DFT results

Crystal	Symmetry	System	Method	Remark	Result
gas-phase reaction MoO2Br2 + Si(NH2)(OSiH3)3 → MoO(NHSi(OSiH3)3)(OH)Br2	-	second reactant: a molecular model of an amino group on oxide; surface modeled: silicon oxynitride	ωB97X-D3(BJ)	another of the model's groups binds in the highest saddle, which may lie too low	activation entropy at 298 K and 1 bar relative to the separated reactants on the singlet surface -233.5 J/(mol K); zero-point energy correction to the activation enthalpy from separated reactants (singlet pathway) -2.6 kJ/mol
Ta	Im-3m, No. 229	free-standing [111] NW (diameter 0.57 nm), 4 atoms per repeat, 300 K, current along the wire	r²SCAN	not checked against measurements; partly reconstructed from the ideal cut; magnetic here, unlike the bulk, perhaps spuriously	G_ball 4.44 G₀; G_ballistic/A 1.36 ×10¹⁵ S/m²; ballistic conductance per unit area relative to bulk 0.798; fraction of bulk conductivity at the same constant scattering time 1.03; majority-spin fraction of the ballistic conductance 47 %